Simulation summary

Q: What does r2SCAN+rVV10 give for Na3CuSnSe4 (space group P21/c)?
A: The elastic stiffness C11 is 35.9 GPa, the elastic stiffness C12 is 19.5 GPa, the elastic stiffness C13 is 23.4 GPa, the elastic stiffness C22 is 55.1 GPa, the elastic stiffness C23 is 21.2 GPa and the elastic stiffness C33 is 46.3 GPa.

Q: What does r2SCAN+rVV10 give for Ta2VTe6 (space group C2/m)?
A: The elastic stiffness C46 is 13.1 GPa.

Q: What does r2SCAN give for CaRh2Ga3 (space group Cmcm)?
A: The elastic stiffness C11 is 111 GPa, the elastic stiffness C12 is 72.9 GPa, the elastic stiffness C13 is 54.0 GPa, the elastic stiffness C22 is 161 GPa, the elastic stiffness C23 is 81.2 GPa and the elastic stiffness C33 is 232 GPa.

Task: estimate the r2SCAN result for ScRuGa3 (space group Pm-3m).
Answer: elastic stiffness C11 179 GPa, elastic stiffness C12 107 GPa and elastic stiffness C44 93.6 GPa

Q: What does r2SCAN+U give for MgMnGe2O6 (space group C2/c)?
A: The elastic stiffness C44 is 74.1 GPa, the elastic stiffness C55 is 62.6 GPa, the elastic stiffness C66 is 55.0 GPa, the elastic stiffness C15 is 25.6 GPa, the elastic stiffness C25 is 25.2 GPa and the elastic stiffness C35 is 14.8 GPa.

Task: estimate the r2SCAN result for Mn2Fe5Al (space group I4/mmm).
Answer: elastic stiffness C11 173 GPa, elastic stiffness C12 152 GPa, elastic stiffness C13 103 GPa, elastic stiffness C33 228 GPa, elastic stiffness C44 89.4 GPa and elastic stiffness C66 163 GPa

Task: estimate the r2SCAN result for BaRuF6 (space group P-1).
Answer: elastic stiffness C45 3.1 GPa, elastic stiffness C46 3.3 GPa and elastic stiffness C56 1.7 GPa

Q: What does r2SCAN give for Ca2LaRuC4 (space group C2/m)?
A: The elastic stiffness C46 is 12.1 GPa.

Q: What does r2SCAN give for weberite (Na2MgAlF7)?
A: The elastic stiffness C44 is 52.4 GPa, the elastic stiffness C55 is 36.6 GPa and the elastic stiffness C66 is 50.7 GPa.

Q: What does r2SCAN give for Nb2Au (space group Fmmm)?
A: The elastic stiffness C44 is 57.1 GPa, the elastic stiffness C55 is 93.7 GPa and the elastic stiffness C66 is 32.3 GPa.

Q: What does r2SCAN give for Pd3ZnAl2 (space group P4/mmm)?
A: The elastic stiffness C11 is 196 GPa, the elastic stiffness C12 is 152 GPa, the elastic stiffness C13 is 152 GPa, the elastic stiffness C33 is 185 GPa, the elastic stiffness C44 is 88.6 GPa and the elastic stiffness C66 is 86.1 GPa.

Q: What does r2SCAN give for V4Al5 (space group C2/m)?
A: The elastic stiffness C46 is 13.2 GPa.

Q: What does r2SCAN+rVV10 give for SnN2F4 (space group P-1)?
A: The elastic stiffness C24 is 0.0 GPa, the elastic stiffness C25 is 0.2 GPa, the elastic stiffness C26 is -0.2 GPa, the elastic stiffness C34 is -0.4 GPa, the elastic stiffness C35 is -0.4 GPa and the elastic stiffness C36 is 1.0 GPa.

Task: estimate the r2SCAN+rVV10 result for C5H10Cl2CuN4 (space group P-1).
Answer: elastic stiffness C11 19.3 GPa, elastic stiffness C12 9.4 GPa, elastic stiffness C13 8.7 GPa, elastic stiffness C22 20.6 GPa, elastic stiffness C23 13.8 GPa and elastic stiffness C33 24.3 GPa

Q: What does r2SCAN+rVV10 give for La6ScSe8 (space group Fm-3m)?
A: The elastic stiffness C11 is 161 GPa, the elastic stiffness C12 is 20.3 GPa and the elastic stiffness C44 is 19.7 GPa.

Task: estimate the r2SCAN result for Co6RhPt (space group P-6m2).
Answer: elastic stiffness C11 330 GPa, elastic stiffness C12 200 GPa, elastic stiffness C13 146 GPa, elastic stiffness C33 418 GPa and elastic stiffness C44 83.3 GPa